Q: What does r²SCAN give for In2Ge (I-4m2)?
A: The magnetization M is 0.00 μ_B/atom.

Q: What does r²SCAN give for GeSe (P2_13)?
A: The magnetization M is 0.00 μ_B/atom.

Task: estimate the r2SCAN+U result for FeAsO4 (I4_1md).
Answer: magnetization M 0.00 μ_B/atom

Task: estimate the r²SCAN result for CaY2HfSe6 (Cmcm).
Answer: magnetization M 0.00 μ_B/atom

Q: What does r2SCAN+U give for CaFeScO4 (Pnma)?
A: The magnetization M is 0.00 μ_B/atom.

Q: What does r2SCAN+rVV10 give for PtIrBr7 (Cmmm) (remark: the magnetic order is undecided)?
A: The magnetization M is 0.09 μ_B/atom.

Q: What does r²SCAN give for CoPd8Se8 (P-4) (remark: the magnetic order is undecided)?
A: The magnetization M is 0.00 μ_B/atom.

Task: estimate the r²SCAN result for MoSi2-type FeAl2 (I4/mmm).
Answer: magnetization M 0.00 μ_B/atom

Q: What does r²SCAN give for NaCoC (Cmce)?
A: The magnetization M is 0.00 μ_B/atom.

Task: estimate the r2SCAN+U+rVV10 result for CrSnF7 (P2_1/c) (remark: the magnetic order is undecided).
Answer: magnetization M 0.33 μ_B/atom

Task: estimate the r2SCANh result for Ruddlesden-Popper Ba2ZrO4 (I4/mmm).
Answer: magnetization M 0.00 μ_B/atom

Task: estimate the r2SCAN+U result for MgPdV2O6 (C2/m) (remark: the magnetic order is undecided).
Answer: magnetization M 0.03 μ_B/atom

Q: What does r2SCAN+U give for Ti2GeO3 (Pmc21)?
A: The magnetization M is 0.00 μ_B/atom.

Q: What does r2SCAN+U+rVV10 give for NiNbF8 (P21) (remark: the magnetic order is undecided)?
A: The magnetization M is 0.10 μ_B/atom.

Q: What does r²SCAN give for CaCuGe3 (Cmmm)?
A: The magnetization M is 0.00 μ_B/atom.

Q: What does r²SCAN give for K2Cd4MnO4(ClO4)(OH)8 (P-1)?
A: The magnetization M is 0.00 μ_B/atom.

Q: What does r2SCAN+U+rVV10 give for Bi2Co2O5 (Iba2)?
A: The magnetization M is 0.00 μ_B/atom.

Task: estimate the r²SCAN result for InSnTe (R-3m).
Answer: magnetization M 0.00 μ_B/atom

Q: What does r²SCAN give for CaTiO3 (R-3)?
A: The magnetization M is 0.00 μ_B/atom.

Task: estimate the r2SCAN+rVV10 result for BiRuO4 (C2).
Answer: magnetization M 0.00 μ_B/atom

Q: What does r2SCAN+rVV10 give for V2SiSe5 (P1)?
A: The magnetization M is 0.33 μ_B/atom.

Q: What does r²SCAN give for Fe2Ru3Ga (P4/mmm)?
A: The magnetization M is 0.00 μ_B/atom.

Task: estimate the HSEsol result for BaAuP (P63/mmc).
Answer: magnetization M 0.00 μ_B/atom

Task: estimate the r²SCAN result for MoMn2C (Cmcm).
Answer: magnetization M 0.00 μ_B/atom

Q: What does r²SCAN give for ScTi3Pd12 (Im-3m)?
A: The magnetization M is 0.00 μ_B/atom.

Q: What does r²SCAN give for Ti2MoCrB8 (R3m)?
A: The magnetization M is 0.00 μ_B/atom.

Q: What does r2SCAN+rVV10 give for Bi2B6O9 (C2)?
A: The magnetization M is 0.00 μ_B/atom.

Q: What does r2SCAN+U give for ZnMnGeO4 (Pnma)?
A: The magnetization M is 0.00 μ_B/atom.

Q: What does r²SCAN give for LiAgGeO2 (I-4)?
A: The magnetization M is 0.00 μ_B/atom.

Task: estimate the r²SCAN result for MgZn7Se8 (F-43m).
Answer: magnetization M 0.00 μ_B/atom

Task: estimate the r²SCAN result for LaScHfO5 (I4/mmm).
Answer: magnetization M 0.00 μ_B/atom

Task: estimate the r²SCAN result for Zr4Fe7Co (P-3m1).
Answer: magnetization M 1.21 μ_B/atom